DFT results

[r2SCAN] In3Ga2P2As3 (space group No. 160) (remark: without LO-TO splitting): highest zone-center phonon = 357 cm-1
[PBEsol+U] Be2PbZnTe4 (space group No. 156) (remark: without LO-TO splitting): highest zone-center phonon = 435 cm-1
[PET-OMat-S (machine-learned potential)] In4Ga2Sb5As (space group No. 156) (remark: without LO-TO splitting): highest zone-center phonon = 226 cm-1
[r2SCAN] Ga2TeSSe (space group No. 9) (remark: without LO-TO splitting): highest zone-center phonon = 353 cm-1
[MACE-MPA-0 (machine-learned potential)] Sr2NiZnN (space group No. 123) (remark: without LO-TO splitting): highest zone-center phonon = 687 cm-1
[HSE06] NaLa2InTe4 (space group No. 10) (remark: without LO-TO splitting): highest zone-center phonon = 148 cm-1
[LDA] 6H-cadmium diiodide (space group No. 156) (remark: without LO-TO splitting): highest zone-center phonon = 155 cm-1
[r2SCAN] BaHfP2O8 (space group No. 12), +0.75% uniaxial strain along [001] (remark: without LO-TO splitting): highest zone-center phonon = 1195 cm-1